Computed values

DFT-r2SCAN gives the (11-20) surface of CsAuF6 [R-3] (ending in F over F and F) an out-of-plane displacement of outer fluorine atoms (positive away from the slab centre) of -0.03 Å. r2SCAN+rVV10 gives the (0001) surface plane of rhombohedral Zn₂GaCr₃Te₈ [R3̄m] (terminated by half a plane of Ga over Zn) an out-of-plane displacement of outer gallium atoms (positive away from the slab centre) of -0.07 Å.